freestanding (112)-oriented tetragonal Hf0.5Zr0.5O2 (P42/nmc) thin film with a thickness of 6 cation layers, indexed with a = 3.6 Å, b = 3.6 Å, c = 5.2 Å, alternating Hf/Zr layers, no adsorbates by r2SCAN+rVV10 (remark: not checked against measurements; the film left that phase as it relaxed, and what it became depends on the search) → excess stress per surface in the direction of the 5.06 Å cell edge (positive values tensile) -2.88 N/m, surface excess stress per side of the slab, at right angles to the 5.06 Å cell axis (negative if compressive) -0.10 N/m, magnitude of the excess shear stress per face along the 5.06 Å cell edge 0.02 N/m
slab model of the orthorhombic Pca21 ZrO2 (001) surface (free-standing, 6 cation layers), polar c axis, 2 O replaced by 2 F apiece on each surface per 27 Å² cell, faces labeled by the as-cut polarization by r2SCAN+rVV10 (remark: not checked against measurements; the film left that phase as it relaxed, and what it became depends on the search) → excess stress per surface in the direction of the 5.06 Å cell edge (positive values tensile) -4.86 N/m, surface excess stress per side of the slab, at right angles to the 5.06 Å cell axis (negative if compressive) -5.60 N/m, magnitude of the excess shear stress per face along the 5.06 Å cell edge 0.02 N/m